V_O+H near the interface of the Hf0.5Zr0.5O2/SiO2/Si(001) stack, 0.1 Å into the amorphous SiO2 from interface 2, the first interface of SiO2 with Hf0.5Zr0.5O2 | DFT-HSE06 (remark: one site in one model; not checked against measurements) | H dissociation energy to an interstitial site 2.1 Å into a-SiO2, E_F at the Si VBM (positive if bound) 0.45 eV | H passivation (binding) energy vs. interstitial H at 2.1 Å depth in amorphous SiO2, E_F − E_V = E_g/2 in Si, positive if bound 1.04 eV | E_b (>0 bound) vs. interstitial H at 2.1 Å in a-SiO2, E_F = E_CBM(Si) 0.79 eV